Computed values

F-covered GaAs(110) at a coverage of 5.9 F atoms/nm², starting from the clean surface, 1.35 nm² cell by r²SCAN+rVV10 (remark: a rebuilt layer, which a real surface needn't reach; from a provisional projection) => ICOHP before modification, averaged over the intact back bonds between As and lifted surface Ga bound to 2 added F -5.55 eV, mean post-modification ICOHP of the unbroken back bonds to arsenic for a lifted surface gallium atom bonded to 2 of the added fluorine atoms -4.80 eV